{"compound": "chalcopyrite BeGeN₂", "system": "-0.8% biaxial strain in the (100) plane", "method": "r²SCAN", "elastic strain energy [meV per atom]": 1.505, "mean biaxial stress (tension positive) [GPa]": -3.038}
{"compound": "ordered Hg₀.₅Mg₀.₅Se", "space_group": "Pmc2₁", "system": "+2.4% biaxial strain in the (001) plane", "method": "r²SCAN", "elastic strain energy [meV per atom]": 7.993, "mean biaxial stress (tension positive) [GPa]": 1.877}
{"compound": "In₂AlAsSb₂", "space_group": "I4̄m2", "system": "+1.5% biaxial strain in the (001) plane", "method": "GGA-PBEsol", "elastic strain energy [meV per atom]": 2.882, "mean biaxial stress (tension positive) [GPa]": 0.973}
{"compound": "ordered In₀.₇₅Al₀.₂₅As", "space_group": "P3m1", "system": "+1.5% biaxial strain in the (0001) plane", "method": "LDA", "elastic strain energy [meV per atom]": 4.757, "mean biaxial stress (tension positive) [GPa]": 1.911}
{"compound": "cubic perovskite CsYbCl3", "space_group": "Pm-3m", "system": "+0.8% uniaxial strain along [110]", "method": "r²SCAN", "elastic strain energy [meV per atom]": 0.225, "axial stress under uniaxial loading (tensile positive) [GPa]": 0.279}
{"compound": "NaLi₂BiBr₆", "space_group": "R3̄", "system": "+2.25% biaxial strain in the (0001) plane", "method": "PET-MAD-S 1.6+D3(BJ) (machine-learned potential)", "elastic strain energy [meV per atom]": 3.527, "mean biaxial stress (tension positive) [GPa]": 0.864}
{"compound": "Sr₃PbO₄", "space_group": "Amm2", "system": "+3% biaxial strain in the (100) plane", "method": "PET-OMat-S (machine-learned potential)", "elastic strain energy [meV per atom]": 13.08, "mean biaxial stress (tension positive) [GPa]": 3.586}
{"compound": "Au₄Si", "space_group": "I4̄2m", "system": "-4.5% uniaxial strain along [110]", "method": "optB88-vdW", "remark": "doubtful", "elastic strain energy [meV per atom]": 4.393}